DFT (r2SCAN) run on LiV2O4 in Fd-3m finished: bulk modulus B = 151 GPa
DFT (r2SCAN) run on Sc8O7 in R-3m finished: enthalpy of formation = -2.91 eV/atom
hybrid DFT (HSE06) run on rhombohedral NbLiO3 in R3 finished: theoretical band gap = 4.73 eV; vs experiment: NbLiO3 (R3c): optical gap 3.81 eV (powder, direct allowed Tauc fit, UV-Visible Tauc plot)
DFT (r2SCAN) run on orthorhombic TlP (102) in P2_12_12_1 finished: γ_surf = 0.16 J m⁻²
HSE06, on the structure from r2SCAN+rVV10 run on monoclinic AuIr9Zr8Sc2Sb10 in Cm finished: high-frequency dielectric constant (HSE06) = 13.94
r2SCAN+rVV10 run on monoclinic ordered Sb2Se2.5S0.5 (010) in P2_1 finished: γ_surf = 0.20 J m⁻²
DFT (r2SCAN) run on CaLaO(O2)F in Cm finished: volume per atom = 14.3 Å3/atom
DFT (r2SCAN) run on YTcRu in Cmcm, (110) surface finished: γ_surf = 1.78 J m⁻²